Calculated properties

DFT-r2SCAN predicts that interstitial O in amorphous In-Zn-O with an In/Zn atomic ratio of 1/2 (at a site where it rests at charge 0 as a peroxide ion, with O bonded to Zn at 1.97 Å, In at 2.09 Å, and O bonded to Zn at 2.06 Å, Zn at 2.12 Å, Zn at 2.18 Å) (remark: a learned potential made the glass; not checked against measurements, and a related check on crystals missed; a single hole may be bound too weakly; one site in one model; a lower form of another sort isn't counted) has a (0/−1) CTL below the CBM of 0.18 eV, a (−1/−2) CTL below the CBM of 0.40 eV, a (0/−1) CTL above the VBM of 0.74 eV and a (−1/−2) CTL above the VBM of 0.51 eV.